Simulation summary

At the DFT (r2SCAN) level, a (11-20) slab of BaCuSi (barium copper silicide) (P-6m2, hexagonal) (8.2 Å film) shows a work function Φ of 2.83 eV.
At the DFT (PBEsol) level, a (010) slab of HfTiSi (hafnium titanium silicide) (Pnma, orthorhombic) (7.3 Å film) shows a work function Φ of 3.77 eV.
At the DFT (PBEsol) level, a (110) slab of Li2CaGe (lithium calcium germanide) (Fm-3m, cubic) (6.9 Å film) (remark: doubtful) shows a work function Φ of 3.43 eV.
According to hybrid DFT (HSE06), the (110) surface of B19 WIr (Pmma) (3.5 Å film) has a work function Φ of 4.57 eV.
At the hybrid DFT (HSE06) level, the Y3As2Bi(10-10) surface (P-3m1, trigonal) (3.6 Å film) (remark: doubtful: this k-mesh is coarse for a metal) shows a work function Φ of 3.90 eV.
At the DFT (r2SCAN) level, the intermetallic CaAg2Zn2(100) surface (I4/mmm, tetragonal) (4.1 Å film) shows a work function Φ of 3.68 eV.
According to hybrid DFT (HSE06), a (010) surface slab of intermetallic Mg5Rh6Bi (about 13 Å thick ({110} on the underlying cubic axes)) has a work function Φ of 4.24 eV.
At the r²SCAN+SOC level, the (11-20) surface of Y2PTe (R-3m) (8.1 Å film) shows a work function Φ of 3.21 eV.
At the hybrid DFT (HSE06) level, a (001) slab of YZr2N3 (yttrium zirconium nitride) (I4/mmm, tetragonal) (13.9 Å film) (remark: doubtful) shows a work function Φ of 2.08 eV.
At the r²SCAN+rVV10 level, a (0001) surface slab of intermetallic Ag3Sn (about 7 Å thick, with In for the outermost Sn) shows a work function Φ of 4.47 eV.
At the DFT (PBEsol) level, the intermetallic CoCuInBi(010) surface (Pmc21, orthorhombic) (5.5 Å film) shows a work function Φ of 4.40 eV.
At the hybrid DFT (HSE06) level, a (100) surface slab of MoB (molybdenum boride) (about 8 Å thick) shows a work function Φ of 4.36 eV.